Q: What does HSE06-D3(BJ)//r2SCAN+rVV10 give for the etch step (*N)2(*NH)Si(OCH3) + HF(g) + H2O(g) → (*N)2SiF(OCH3)···*NH2 + H2O(g) (HF adding across the Si-N back bond (to *NH), with H2O as the proton's relay) on β-Si3N4(0001) with surface group densities of 6.0 nm⁻² for NH2 and 6.0 nm⁻² for NH (cell area 1.50 nm²)?
A: The theoretical electronic gap of the starting thin slab model, counting surface states is 4.23 eV, the E_HOMO − E_vac of the slab before reaction is -4.88 eV, the vacuum-referenced lowest unoccupied eigenvalue of the slab prior to the step is -0.65 eV, the theoretical post-step slab gap (thin slab, incl. surface states, free of gaseous products) is 4.18 eV, the highest occupied orbital energy ε_HOMO of the slab relative to E_vac (post-step, any volatile product removed) is -4.93 eV and the E_LUMO − E_vac of the slab (after the step, any gaseous product desorbed) is -0.75 eV.